Calculated properties

## baddeleyite (ZrO₂), pair made of a substitutional hafnium impurity at the zirconium site and a substitutional calcium impurity at the zirconium site, charge -2, atom: O with 2 Zr at 2.11 to 2.19 Å, 1 Hf at 2.14 Å and 1 Ca at 2.29 Å, 2.1 Å from the defect
PBEsol ΔSCF on r²SCAN geometries results
remark: such values missed their lab check
ΔE_B(O 1s) relative to the same site in the perfect lattice: -0.60 eV
O 1s core-level binding energy shift relative to the average over O sites in the perfect crystal: -0.38 eV

## W₂C (space group P-31m, no. 162), gold diffusion by exchange with a vacancy, on W's site, paired with a vacancy of W
r2SCAN results
QTAIM charge of Au in the ground-state configuration: -0.44 e
magnetic moment of the gold atom in the minimum-energy configuration: 0 μ_B
ground-state relaxation volume: 1.1 Å^3
shortest Au-C distance in the lowest-energy state: 2.03 Å
shortest Au-W distance in the lowest-energy state: 2.63 Å

## vacancy-compensated Gd-doped Pca2₁ Hf₀.₅Zr₀.₅O₂, Gd on 12.5% of cation sites and vacancies on 3.12% of O sites, (001) film at -2% biaxial strain, one quasi-random Hf14Zr14Gd4O62 cell, uniform polarization reversal with oxygen crossing the cation planes, through Pbcm
HSE06 on r²SCAN+rVV10 geometries results
remark: not checked against measurements
activation barrier for ferroelectric switching: 194.3 meV per formula unit

## beta-Ga2O3 (space group C2/m), C on O's site, charge -1, spin 1/2, on the O site with 3 Ga at a mean 1.87 Å, about Cs symmetry, nucleus: O with 3 Ga at 1.84 to 1.96 Å, 2.99 Å from the atom with the most spin
HSE06 results
site-projected net spin of p character (PAW sphere): 0.019 electrons

## hydroxylated α-cristobalite SiO₂(101) (single silanols, 4.9 OH/nm²), band of the skeletal bend at CH bonded to two C and Ru (mixed with the antisymmetric Ru-C stretch of CH bonded to two C and Ru; the higher in wavenumber of 2 such; one mode per cell) at the reacting site after the step Ru(chd)(CO)3 → Ru(chd)(CO)2* + CO (chd = 1,3-cyclohexadiene), 1.6 nm² cell
PBEsol results
remark: such values missed their lab check in r2SCAN+rVV10; the product may have lower forms
harmonic vibrational frequency: 621 cm^-1

## Ir(111) surface with a (2×2) overlayer of O in fcc hollows at 0.25 ML coverage, band of the bend of CH bonded to two C and Ru (mixed with the bend of OH bonded to two Ir; the 7th highest in wavenumber of 7 such; one mode per cell) at the reacting site after the step RuCp2 → C10H9Ru* + H* (RuCp2 dissociates at a C-H bond of a ring), 1.0 nm² cell
r²SCAN+rVV10 results
remark: the product may have lower forms
relative contribution of the named vibration to the band: 64 %

## amorphous AlF3, ligand transfer F* + Hacac → acac* + HF, which hands acac to a top Al atom (originally bonded to 5 F), 1.39 nm² cell
ωB97M-V//r²SCAN+rVV10 results
remark: r2SCAN+rVV10 missed its lab check on barriers; a higher saddle may lie on the way; a lower path may exist; one site of one small amorphous model; the barrier may be largely the molecule's release from another site
reaction barrier with respect to the adsorbed reactant: 1.64 eV
energy of the TS referenced to the separated reactants: -0.55 eV
reverse barrier from the adsorbed products: 0.50 eV

## SiF₃N(CH₃)₂(ads) → SiF₂N(CH₃)₂(ads) + F(ads) on CoSi₂(110) with mixed Co/Si termination
optB88-vdW//rev-vdW-DF2 results
remark: the same calculation in rev-vdW-DF2 missed its lab check; the saddle is mainly another motion than the bond's breaking
activation barrier relative to the adsorbed reactant: 0.63 eV
energy of the activated complex relative to the reactant in the gas phase: -0.06 eV

## NbC (space group Fm-3m, no. 225), gold diffusing interstitially
PBEsol on r²SCAN geometries results
remark: not checked against measurements; the ideal crystal is unstable in this method
activation energy for migration in three dimensions: 4.16 eV
dissolution energy of Au at the rate-limiting saddle point (reference: bulk gold): 12.53 eV
E_int − E_min, with E_int for the true interstitial and E_min for the lowest-energy form, on a host site: 2.26 eV
migration barrier for purely interstitial diffusion, without occupying a host lattice site: 1.90 eV

## interstitial H near the interface of amorphous HfO2 on amorphous In2O3, 0.9 Å into the amorphous In2O3 from interface 1, bonded to 1 O at charge +1, bonded to 1 In at charge -1
HSE06 results
remark: one site in one model; shallow levels aren't counted
stable charge state across the a-In₂O₃ band gap: 1 e

## Al3Sc (space group Pm-3m), Ga on Al's site at the coherent twin boundary on (111), a mirror twin
r²SCAN (VASP) results
Bader charge on Ga at the site closest to the fault plane: -1.2 e
minimum Ga–Al separation for the site nearest the fault plane: 2.720 Å
Ga off-site displacement (site nearest the fault plane): 0.04 Å
Bader charge on Ga in the bulk-like region far from the fault: -1.0 e
distance from Ga to its nearest Sc neighbor in the bulk-like region far from the fault: 2.873 Å
distance of the Ga atom from its ideal site in the bulk-like region far from the fault: 0.00 Å

## second intermediate in the aqueous cleavage of the Si-O bond of Si(OH)F2-OSi(OH)3 (a cluster model of SiO2) by HO2⁻ (keeping its O-O bond), 3 further explicit waters, etchant at 1 mol/L, associative path; at this point: adduct
B3LYP-D4/C-PCM results
interatomic distance r(Si-O) for the bond to the departing group: 1.732 Å